First-principles data

Calculations on an F atom (in C5HF6O2; bonded to C, and to Hf of the surface) of reacted hexafluoroacetylacetone (enol) (split into C5HF6O2 (on Hf) and H (on O)) on bare monoclinic HfO2(-111) (coverage 0.76 per nm²) with r2SCAN on r2SCAN+rVV10 geometries (remark: other products may be lower) yield a Bader atomic charge q(F) in the electronic ground state of -0.68 e, a q$_{Bader}$(F) with the core hole (hole charge included) of 0.03 e and an increase in the adsorbate's Bader electron population with the core hole (an overestimate of the charge transfer) of 0.10.
With r²SCAN, we obtain for F on O's site next to a vacancy of O in alpha-quartz SiO2 (P3221) (charge -1, atom: F with 1 Si at 1.72 Å, part of the defect) a ground-state q$_{Bader}$(F) of -0.89 e.
Calculations on an F atom (bonded to B; accepting an H bond from O; one of 3 alike) of intact adsorbed BF3 on a-Al$_{2}$O$_{3}$ functionalized with OH at 7.2 groups/nm² (coverage 0.90 × 10¹⁴ cm⁻²) with r2SCAN on r2SCAN+rVV10 geometries (remark: one small patch, and a learned potential made the glass; the surface is metastable, as it has a lower form; a bond of the surface opens) yield a Bader atomic charge q(F) in the electronic ground state of -0.85 e, a q$_{Bader}$(F) with the core hole (hole charge included) of -0.01 e, an increase in the adsorbate's Bader electron population with the core hole (an overestimate of the charge transfer) of 0.10 and a CLS_max − CLS_min for F 1s over like atoms (initial state) of 0.46 eV.
With r2SCAN on r2SCAN+rVV10 geometries, we obtain for an F atom (in F5Mo; bonded to Mo) of the adsorbed product of the step MoF6 → MoF5* + F* on pristine W(110) (coverage 0.88 × 10¹⁴ cm⁻²) (remark: the product may have lower forms) a Bader atomic charge q(F) in the electronic ground state of -0.62 e, a q$_{Bader}$(F) with the core hole (hole charge included) of 0.02 e and an increase in the adsorbate's Bader electron population with the core hole (an overestimate of the charge transfer) of 0.86.
With r²SCAN, we obtain for a defect pair of interstitial fluorine and interstitial fluorine in diamond-cubic germanium (at the measured lattice, charge 0, atom: F with 2 Ge at 1.94 to 2.15 Å and 1 F at 2.31 Å, part of the defect) a ground-state q$_{Bader}$(F) of -0.77 e.
Calculations on an F atom (bonded to W; one of 4 alike) of intact adsorbed WF6 on (2×2)-O_fcc/Ir(111) at θ_O = 0.25 (coverage 0.98 × 10¹⁴ cm⁻²) with r2SCAN on r2SCAN+rVV10 geometries (remark: partly dissociated, with a bond stretched by over 18%; a bond of the surface opens) yield a Bader atomic charge q(F) in the electronic ground state of -0.58 e, a q$_{Bader}$(F) with the core hole (hole charge included) of 0.04 e, an increase in the adsorbate's Bader electron population with the core hole (an overestimate of the charge transfer) of 0.58 and a CLS_max − CLS_min for F 1s over like atoms (initial state) of 0.31 eV.
Calculations on an F atom (in F5W; bonded to W; F-W 1.92 Å) of the adsorbed product of the step N-H* + WF6 → N-WF5* + HF on β-Si$_{3}$N$_{4}$(0001) termination carrying 6.0 NH$_{2}$ + 6.0 NH per nm² (coverage 0.67 × 10¹⁴ cm⁻²) with r2SCAN on r2SCAN+rVV10 geometries (remark: the product may have lower forms) yield a Bader atomic charge q(F) in the electronic ground state of -0.67 e.
Calculations on an F atom (bonded to Ta, and to Ru of the surface; one of 2 alike) of intact adsorbed TaF5 on clean (110) surface of RuAl (coverage 1.00 × 10¹⁴ cm⁻²) with r2SCAN on r2SCAN+rVV10 geometries yield a Bader atomic charge q(F) in the electronic ground state of -0.67 e, a q$_{Bader}$(F) with the core hole (hole charge included) of -0.02 e and an increase in the adsorbate's Bader electron population with the core hole (an overestimate of the charge transfer) of 0.56.
With r2SCAN on r2SCAN+rVV10 geometries, we obtain for an F atom (bonded to Si of the surface) of reacted XeF2 (split into Xe (with no bond to the surface), F (on Si) and F (on Ge)) on (2×1)-reconstructed Si$_{0.5}$Ge$_{0.5}$(100) with each dimer atom capped by a single H (coverage 0.82 × 10¹⁴ cm⁻²) (remark: one random arrangement of the alloy; other products may be lower) a Bader atomic charge q(F) in the electronic ground state of -0.87 e, a q$_{Bader}$(F) with the core hole (hole charge included) of -0.06 e and an increase in the adsorbate's Bader electron population with the core hole (an overestimate of the charge transfer) of 0.17.
Calculations on a defect pair of a fluorine-for-carbon substitution and a nitrogen-for-carbon substitution in 4H-silicon carbide (P6$_{3}$mc) (4H polytype, charge 0, on the C site with 4 Si at 1.89 Å and the C site with 4 Si at 1.88 to 1.90 Å, atom: F with 2 Si at 1.64 to 1.98 Å, part of the defect) with r²SCAN yield a ground-state q$_{Bader}$(F) of -0.97 e.
Calculations on an F atom (bonded to 2 Zr of the surface) of reacted F2 (split into 2 × F (on Zr)) on clean monoclinic ZrO$_{2}$($\bar{1}$11) surface (coverage 0.75 × 10¹⁴ cm⁻²) with r2SCAN on r2SCAN+rVV10 geometries (remark: other products may be lower) yield a Bader atomic charge q(F) in the electronic ground state of -0.78 e, a q$_{Bader}$(F) with the core hole (hole charge included) of -0.02 e and an increase in the adsorbate's Bader electron population with the core hole (an overestimate of the charge transfer) of 0.25.
Calculations on an F atom (bonded to Ta, and to Si of the surface) of intact adsorbed TaF5 on pristine p(2×2)-reconstructed Si(100) with buckled dimers (coverage 0.85 × 10¹⁴ cm⁻²) with r2SCAN on r2SCAN+rVV10 geometries (remark: partly dissociated, with a bond stretched by over 18%) yield a Bader atomic charge q(F) in the electronic ground state of -0.86 e, a q$_{Bader}$(F) with the core hole (hole charge included) of -0.09 e and an increase in the adsorbate's Bader electron population with the core hole (an overestimate of the charge transfer) of 0.21.
With r²SCAN, we obtain for interstitial fluorine in tantalum disilicide (P6$_{2}$22) (lowest-energy site, F coordinated by 1 Si and 2 Ta) a net Bader charge of fluorine of -0.96 e and a fluorine atomic volume V from Bader partitioning of 8.2 Å3.
With r²SCAN, we obtain for F trapped at a vacancy of Si in titanium disilicide (Cmcm) (most stable Si vacancy site, F with 3 Ti and 3 Si neighbors) a net Bader charge of fluorine of -0.84 e and a fluorine atomic volume V from Bader partitioning of 9.9 Å3.
Calculations on F trapped at a vacancy of Co in cobalt monosilicide (P2$_{1}$3) (F coordinated by 1 Si) with r²SCAN yield a net Bader charge of fluorine of -0.96 e and a fluorine atomic volume V from Bader partitioning of 8.8 Å3.
With r2SCAN on r2SCAN+rVV10 geometries, we obtain for an F atom (bonded to W) of intact adsorbed WF6 on bare Mo(110) (coverage 0.89 per nm²) (remark: partly dissociated, with a bond stretched by over 18%; at best metastable, as a reacted form is lower) a Bader atomic charge q(F) in the electronic ground state of -0.62 e, a q$_{Bader}$(F) with the core hole (hole charge included) of 0.02 e and an increase in the adsorbate's Bader electron population with the core hole (an overestimate of the charge transfer) of 0.87.